DFT results

When interstitial Cr in wurtzite BeO in P63mc (with the pure elements as reservoirs) is calculated with rev-vdW-DF2 with HSE06 band edges (remark: a lower state may be missing; an unsure finite-size correction; not checked against measurements), the formation energy with Fermi level in mid gap is 10.11 eV and the most stable charge with Fermi level in mid gap is 2 e.
We ran r²SCAN on polar orthorhombic (Pca21) Hf0.5Zr0.5O2 with C on 1.56% of the anion sites and compensating vacancies on 1.56% of the O sites (stress-free, one quasi-random Hf16Zr16CO62 cell) (remark: not checked against measurements) and found that its Hill bulk modulus is 215 GPa and its Hill shear modulus is 104 GPa.